First-principles data

Calculations on the tetragonal NpNi₂Ge₂(100) surface (space group I4/mmm, #139) (6.0 Å thick film) with DFT (PBEsol) (remark: not the ground state) yield a work function of 4.0 eV. With DFT (PBEsol), we obtain for the tetragonal Y₃Fe₂B₂N₃(100) surface (space group I4/mmm, #139) (5.1 Å thick film) a net moment of 0.3 μB/atom. With DFT (r2SCAN), we obtain for Ca incorporated on the La sublattice (Ca_La) in hexagonal La₂Ni₂GeAs (space group P6̄m2, #187) (substituted fraction x = 1/8) a density of states within about 0.4 eV of the Fermi level of 0.669 states/eV per atom. Calculations on Ga incorporated on the Si sublattice (Ga_Si) in tetragonal tristrontium silicate (Sr₃SiO₅) (space group P4/ncc, #130) (substituted fraction x = 1/4) with TASK yield a net spin moment of the cell of 0.998 μB and a largest spin moment on one atom of 0.197 μB. Calculations on a neutral Ru-on-Pt antisite in RuPt (space group P4/nmm) (36-atom cell, Ru-rich) with DFT (r2SCAN) yield a defect formation energy of 0.3 eV. With rSCAN, we obtain for orthorhombic silicon ditelluride (SiTe₂) (space group Ibam, #72) a calculated band gap of 0.4 eV. With hybrid DFT (HSE06), we obtain for orthorhombic Ag₂GeTe₃ (space group Cmc2₁, #36) a calculated smallest direct gap of 0.725 eV. Calculations on Ag substituting for Ni in NiBiAsO5 (space group P-1) (1 in 4) with hybrid DFT (HSE06) yield a calculated widest gap near the Fermi level of 2.256 eV, a calculated gap between filled and empty levels of 2.256 eV, a net spin moment of the cell of 7 μB and a largest spin moment on one atom of 1.768 μB. Calculations on D019 Ni₃In with hybrid DFT (HSE06) yield a density of states within about 0.4 eV of the Fermi level of 0.392 states/eV per atom, a spin polarisation near the Fermi level of -34.42 % and a largest spin moment on one atom of 0.627 μB. Calculations on the tetragonal NaLiTe(100) surface (space group P4/nmm, #129) (11.2 Å thick film) with rMS-RPBEl yield an electron affinity of 2.2 eV. Calculations on Sb2Se3 (space group P21/m) with r²SCAN+SOC (remark: doubtful: it includes the strain energy of another functional's geometry) yield an energy of formation of -0.2 eV/atom. Measurements on Sb2Se3 (Pnma) find a formation enthalpy of -30.5 kcal/mol (298 K, high-temperature calorimetry). With DFT (PBEsol), we obtain for the tetragonal Ga₂SnTe(110) surface (space group I4̄2d, #122) (13.1 Å thick film) an ionization energy of 4.4 eV. Calculations on Pd incorporated on the Ir sublattice (Pd_Ir) in Cu3Au-type NbIr₃ (substituted fraction x = 1/24) with DFT (PBEsol) yield a density of states within about 0.4 eV of the Fermi level of 0.424 states/eV per atom. Calculations on tetragonal Sc₂MoGa₅ (space group I4mm, #107) with DFT (PBEsol) yield a density of states within about 0.4 eV of the Fermi level of 0.431 states/eV per atom. With r²SCAN+D3(BJ), we obtain for a sheet of VTeSe4 (space group P-1) (1 layer) an electron affinity of 5.0 eV. With DFT-LDA, we obtain for tetragonal Au₃Ag₂ (space group P4/m, #83) a calculated band gap of 0.0 eV. With r²SCAN+D3(BJ), we obtain for neutral antisite Mg on the Sn sublattice (Mg_Sn) (site 3 of 4) in a sheet of MgSn₄ZnO₆ (36-site supercell, all Δμ = 0 relative to the elemental phases) a defect formation energy of -2.3 eV. With optB86b-vdW, we obtain for triclinic Ca₂Au₄SO₇ (space group P1, #1) (two solute atoms near each other) (remark: doubtful: it includes the strain energy of another functional's geometry) an interaction energy of the pair (negative for attraction) of -0.441 eV. With DFT-LDA, we obtain for TaW3Mo2N6 (space group P3m1) a density of states within about 0.4 eV of the Fermi level of 0.665 states/eV per atom. With DFT (PBEsol), we obtain for TeSe (space group P212121) a volume of 28 Å³/atom. Calculations on tetragonal Hf₂Ni₂AlSb (space group I4̄2d, #122) with PET-OMat-S (machine-learned potential) yield a volume of 18 Å³/atom. Calculations on Li incorporated on the Zn sublattice (Li_Zn) (4-fold site) in orthorhombic zinc orthotitanate (Zn₂TiO₄) (space group Imma, #74) (substituted fraction x = 1/8) with DFT (r2SCAN) yield a largest spin moment on one atom of 0.155 μB. With DFT (r2SCAN), we obtain for the monoclinic RuOsTe₄(110) surface (space group P2/m, #10) (6.4 Å thick film) a work function of 4.6 eV. With DFT (PBEsol), we obtain for monoclinic Ca₂Ir₂RuAu (space group C2/m, #12) (remark: doubtful: the cell and its end members may not have kept one structure) an energy of mixing from CaIrAu and CaIrRu in the Imma structure of -5.110 meV/atom.